Calculated properties

## hexagonal MnSb in P63/mmc, No. 194
DFT (PBEsol) results
lattice constant a: 3.988 Å
lattice constant c: 5.465 Å
density: 7.795 g/cm³
mean distance to the nearest neighbour: 2.678 Å
shortest distance between two atoms: 2.678 Å
lab value: a = 4.12, c = 5.784 Å (NiAs type), density = 6.9 g/cm³

## cubic IrAl3 in Pm-3m, No. 221
DFT (PBEsol) results
lattice constant a: 3.846 Å

## trigonal ordered NbS0.75Se1.25 in P3m1, No. 156, Br-for-Se substitution (Br_{Se}) (site 5 of 5), 1 in 15
PBE+D3(BJ) results
lattice constant a: 3.378 Å
lattice constant c: 24.04 Å
mean distance from the doped site to its 3 nearest neighbours: 2.656 Å
change in volume per atom: 0.942 %

## Co in Fm-3m
DFT (PBE) results
lattice constant a: 3.520 Å
density: 8.976 g/cm³
mean distance to the nearest neighbour: 2.489 Å
mean distance from Co to its 12 nearest neighbours: 2.489 Å
lab value: a = 3.54 Å (γ, fcc, high-temperature phase), density = 8.8 g/cm³ (fcc, 298 K)

## tetragonal PbGe3 in P-4m2, No. 115
DFT (PBEsol) results
lattice constant a: 4.216 Å
lattice constant c: 6.064 Å

## monoclinic TiSnPtSe6 in Cm, No. 8
PBE+D3(BJ) results
lattice constant a: 18.60 Å
lattice constant b: 3.716 Å
lattice constant c: 5.765 Å
density: 6.965 g/cm³
mean distance to the nearest neighbour: 2.548 Å
β of the conventional cell: 90.63 °

## hexagonal TaWSe4 in P-6m2, No. 187
PBE+D3(BJ) results
lattice constant a: 3.353 Å
lattice constant c: 12.69 Å

## MoSTe in P63mc, N substituting for S, 12.5% N
PBE+D3(BJ) results
lattice constant a: 3.305 Å
lattice constant c: 12.66 Å
mean distance from the doped site to its 3 nearest neighbours: 2.001 Å
change in volume per atom: -1.247 %

## graphite (C) in P63/mmc, No. 194
rVV10 results
lattice constant a: 2.470 Å
lattice constant c: 6.763 Å
density: 2.232 g/cm³
mean distance to the nearest neighbour: 1.426 Å
mean spacing of the layers: 3.382 Å
lab value: a = 2.46, c = 6.71 Å (graphite, pyrolytic graphite), density = 3.52 g/cm³ (hexagonal diamond (lonsdaleite, 2H), theoretical density from lattice constants)

## rhombohedral Sc2GaAlO6 in R3, No. 146, Zn-for-Ga substitution (Zn_{Ga}), 1 in 4
r2SCAN meta-GGA results
lattice constant a: 5.109 Å
lattice constant c: 13.77 Å
mean distance from the doped site to its 6 nearest neighbours: 2.075 Å
change in volume per atom: 0.434 %

## monoclinic ordered AlAs0.75Sb0.25 in Cm, No. 8, Ga-for-Al substitution (Ga_{Al}) (site 4 of 4), under +1.2% of biaxial strain in the (10-10) plane (on the ordered crystal's own axes), 1 in 16
DFT (PBEsol) results
lattice constant a: 7.053 Å
lattice constant b: 4.149 Å
lattice constant c: 13.78 Å
mean distance from the doped site to its 4 nearest neighbours: 2.546 Å
change in volume per atom: -0.023 %

## Si3AsP2, 2D sheet
DFT (PBEsol) results
remark: doubtful: the k-mesh, or the interpolation on it, may be too coarse
lattice constant a: 3.594 Å
lattice constant b: 20.47 Å

## orthorhombic In2GaAsSb2 in Imm2, No. 44
DFT (PBE) results
lattice constant a: 4.474 Å
lattice constant b: 13.46 Å
lattice constant c: 6.315 Å
density: 5.396 g/cm³
mean distance to the nearest neighbour: 2.653 Å
shortest distance between two atoms: 2.601 Å

## hexagonal SiC in P63/mmc, No. 194
DFT (PBE) results
lattice constant a: 2.877 Å
lattice constant c: 4.762 Å
density: 3.902 g/cm³
mean distance to the nearest neighbour: 2.043 Å
shortest distance between two atoms: 2.043 Å
lab value: SiC (hexagonal, P63mc): density = 3.21 g/cm³ (293 K)

## defect chalcopyrite ZnIn2Se4
DFT (PBEsol) results
lattice constant a: 5.669 Å
lattice constant c: 11.48 Å
lab value: a = 5.711, c = 11.42 Å (defect chalcopyrite, 298 K)

## triclinic Hf3ZrS7Se in P1, No. 1, Y-for-Hf substitution (Y_{Hf}) (site 2 of 3), 1 in 6
PBE+D3(BJ) results
lattice constant a: 3.666 Å
lattice constant b: 6.349 Å
lattice constant c: 12.01 Å
mean distance from the doped site to its 6 nearest neighbours: 2.667 Å
change in volume per atom: 0.717 %